Simulation summary

| Crystal | Method | Remark | Adsorption energy from the free atom (negative if bound) [eV] |
|---|---|---|---|
| Fe/RuAl(110) (single adatom, bare surface) | rev-vdW-DF2 | the same calculation in r2SCAN+rVV10 missed its lab check on metal adatoms | -4.214 |
| a single Ru adatom on bare monoclinic HfO2(-111) | HSE06+D3(BJ)//r2SCAN+rVV10 | the same calculation in r2SCAN+rVV10 missed its lab check on metal adatoms; the adatom is metastable, as it's lower once it enters or rearranges the surface; D3's coefficients switch near this geometry | -2.640 |
| a single C adatom on bare InP(110) | r2SCAN+rVV10 | not checked against measurements; the adatom is only metastable, as it can enter the surface; a lower site may have been missed; the adatom is metastable, as it's lower once it enters or rearranges the surface | -3.978 |
| a single Mo adatom on Pt(111) with a quarter monolayer of S | RPBE | the same calculation in r2SCAN+rVV10 missed its lab check on metal adatoms; the adatom is metastable, as it's lower once it enters or rearranges the surface; the added element's arrangement is assumed | -4.000 |
| a single Ta adatom on Al(100) | PBEsol | the same calculation in r2SCAN+rVV10 missed its lab check on metal adatoms; the adatom is metastable, as it's lower once it enters or rearranges the surface | -6.046 |
| a single Mn adatom on Os(0001) | RPBE | the same calculation in r2SCAN+rVV10 missed its lab check on metal adatoms | -3.316 |
| W monomer on Ru(0001) with a quarter of the first-layer atoms replaced by Pb | PBEsol | the same calculation in r2SCAN+rVV10 missed its lab check on metal adatoms; a lower site may have been missed; the adatom is metastable, as it's lower once it enters or rearranges the surface; the added element's arrangement is assumed | -7.124 |
| single Cu adatom on Ge(100)-(2×1):H (1 H per Ge dimer atom) | r2SCAN+rVV10 | this method missed its lab check on metal adatoms; the adatom is metastable, as it's lower once it enters or rearranges the surface | -2.014 |
| Mo on Ta(110)-supported pseudomorphic bilayer Ti (one adatom) | r2SCAN+rVV10 | this method missed its lab check on metal adatoms; the added element's arrangement is assumed | -4.107 |
| isolated Pt adatom on Cu(110) under 1.5% biaxial tensile strain | r2SCAN+rVV10 | this method missed its lab check on metal adatoms | -5.840 |
| a single Al adatom on monolayer 1T-PtSe2 | rev-vdW-DF2 | the same calculation in r2SCAN+rVV10 missed its lab check on metal adatoms | -2.038 |
| a single Cl adatom on Rh(110) | PBEsol | not checked against measurements | -3.916 |
| Pb/AlN(10-10) (single adatom, bare surface) | HSE06+D3(BJ)//r2SCAN+rVV10 | the same calculation in r2SCAN+rVV10 missed its lab check on metal adatoms | -2.696 |
| a single Ti adatom on Mg(0001) | r2SCAN+rVV10 | this method missed its lab check on metal adatoms | -2.122 |
| atomic Cl on a single ZrS2 sheet (1T polytype, isolated adatom) | r2SCAN+rVV10 | not checked against measurements | -0.895 |
| a single S adatom on Mo(100) | RPBE | not checked against measurements | -6.233 |
| a single Au adatom on Ir(110) | RPBE | the same calculation in r2SCAN+rVV10 missed its lab check on metal adatoms | -2.963 |
| a single Pt adatom on bare WC(0001), ending in W | RPBE | the same calculation in r2SCAN+rVV10 missed its lab check on metal adatoms | -5.685 |
| one Zn atom adsorbed on a monolayer of h-BN | r2SCAN+rVV10 | this method missed its lab check on metal adatoms | -0.140 |
| Ir/ZrN(100) (single adatom, bare surface) | r2SCAN+rVV10 | this method missed its lab check on metal adatoms; the program warned about an electronic state | -5.708 |
| Pt/Nb(110) (single adatom) | RPBE | the same calculation in r2SCAN+rVV10 missed its lab check on metal adatoms | -6.083 |
| single Ir adatom on monolayer WSe2 under 3% of biaxial tension | rev-vdW-DF2 | the same calculation in r2SCAN+rVV10 missed its lab check on metal adatoms | -3.044 |
| single Cu adatom on monolayer WS2 under 1.5% of biaxial tension | rev-vdW-DF2 | the same calculation in r2SCAN+rVV10 missed its lab check on metal adatoms | -1.147 |
| a single Ti adatom on Pd(111) | PBEsol | the same calculation in r2SCAN+rVV10 missed its lab check on metal adatoms | -6.948 |
| a single Ag adatom on bare InAs(110) | r2SCAN+rVV10 | this method missed its lab check on metal adatoms | -1.890 |
| Zn/W(110) (single adatom) | RPBE | the same calculation in r2SCAN+rVV10 missed its lab check on metal adatoms | -1.175 |
| a single Pb adatom on Au(111) | RPBE | the same calculation in r2SCAN+rVV10 missed its lab check on metal adatoms | -2.772 |
| Pt/Ni(100) (single adatom) | r2SCAN+rVV10 | this method missed its lab check on metal adatoms | -5.878 |
| Os/Zn(0001) (single adatom) | RPBE | the same calculation in r2SCAN+rVV10 missed its lab check on metal adatoms; the adatom is partly embedded, or the surface buckles under it | -4.351 |
| single Al atom adsorbed on Ti(0001) at a biaxial strain of −3% | r2SCAN+rVV10 | this method missed its lab check on metal adatoms; the clean slab's structure differs between functionals | -3.970 |
| atomic Pt on a single PtS2 sheet (1T polytype, isolated adatom) | PBEsol | the same calculation in r2SCAN+rVV10 missed its lab check on metal adatoms | -3.685 |
| a single Os adatom on bare α-Al2O3(0001) | rev-vdW-DF2 | the same calculation in r2SCAN+rVV10 missed its lab check on metal adatoms | -1.946 |